Calculated properties

Within DFT (PBEsol), the point defect As_O in monoclinic ZrO2 (net defect charge +5, arsenic displaced on relaxation to a quasi-interstitial position by the empty threefold oxygen site) is found to have an As–O distance (4th nearest O among the neighbors of As and of its original site) of 2.00 Å, an As–O stretching force constant for the 4th nearest O among the neighbors of As and of its initial site of 1.7 eV/Å², a distance r(As–Zr) to the nearest Zr (counting atoms neighbouring As or its initial position) of 2.63 Å, an As–Zr bond-stretching force constant (closest Zr atom among the neighbours of As and of its original site) of 10.9 eV/Å², an As–O distance (5th nearest O among the neighbors of As and of its original site) of 2.92 Å and an As–O stretching force constant for the 5th nearest O among the neighbors of As and of its initial site of 0.0 eV/Å².